Calculated properties

Mn3B4 [Immm]; DFT-r2SCAN (remark: without LO-TO splitting); highest-frequency Γ mode without LO–TO splitting 884 cm⁻¹
Cs2Th(NO3)6 [P21/c]; DFT-r2SCAN (remark: without LO-TO splitting); highest-frequency Γ mode without LO–TO splitting 1590 cm⁻¹
Zn3CrN4 [Pmn21]; DFT-r2SCAN (remark: without LO-TO splitting); highest-frequency Γ mode without LO–TO splitting 840 cm⁻¹
CaAg2GeS4 [I222]; DFT-r2SCAN (remark: without LO-TO splitting); highest-frequency Γ mode without LO–TO splitting 386 cm⁻¹